DFT results

* Al1 Cu3 In2 O6 (C2/m, No. 12), biaxial ε_∥ = +1%, (001) plane: SevenNet-0 (machine-learned potential) E_strain 1.724 meV/atom, mean in-plane stress (negative in compression) 2.182 GPa
* Fe1 Ni3 (R-3m, No. 166), ε_biax = +3% in the (0001) plane, all other strains zero: PBE DOS near E_F (about ±0.2 eV) 1.249 states/eV per atom, ⟨v_F⟩ 2.617 10⁵ m/s, spin polarisation in the vicinity of the Fermi level -71.43 %, maximum spin magnetic moment on a single atom 2.606 Bohr magnetons [experimental value: unstrained Fe0.25Ni0.75 (Pm-3m): ordered moment = 3.1 μB (single crystal, for Fe, 300 K, atomically ordered, neutron scattering)]
* Mo1 Se2, two-dimensional crystal, +2% in-plane biaxial strain: LDA (remark: without LO-TO splitting) highest Γ-point phonon frequency 355 cm-1
* gray tin (Sn), biaxial ε_∥ = -1%, (001) plane: LAK DOS near E_F (about ±0.2 eV) 0.032 states/eV per atom, E_strain 1.437 meV/atom, mean in-plane stress (negative in compression) -0.631 GPa
* Sr2HfZrO6 (I4/m), +0.8% biaxial strain in the (001) plane: LDA E_strain 1.706 meV/atom, mean in-plane stress (negative in compression) 2.536 GPa
* Zr4Ti2NbN7 (R-3m), +0.5% biaxial strain in the (0001) plane: PBE DOS near E_F (about ±0.4 eV) 0.402 states/eV per atom, E_strain 0.717 meV/atom, mean in-plane stress (negative in compression) 2.046 GPa
* Cd5 S3 Te2 (I-4m2, No. 119): PET-OMat-S (machine-learned potential) enthalpy of formation -0.55 eV atom⁻¹
* As1 Li2 S4 Sc1 (C2/m, No. 12): r2SCAN (remark: doubtful) electron effective mass m* 0.96 m_0
* Co1 Pd1 Si2 (P2_1, No. 4), biaxial ε_∥ = -1%, (001) plane: PBEsol volume 12.1 A^3/atom
* S1 Se1 Ti1 (P3m1, No. 156): PBE+D3(BJ) DOS near E_F (about ±0.2 eV) 0.263 states/eV per atom
* CuMn2AsSe4 (Cm), -1% biaxial strain in the (001) plane: PBEsol cell parameter a 13.75 Å, cell parameter along the b axis 3.990 Å, c 6.522 Å, density 5.251 g/cm3, mean NN distance 2.401 Å, minimum distance from Mn to its nearest neighbors 2.403 Å
* N12 Nb5 Ta5 (P321, No. 150): r2SCAN+rVV10 (remark: doubtful) DOS near E_F (about ±0.4 eV) 0.276 states/eV per atom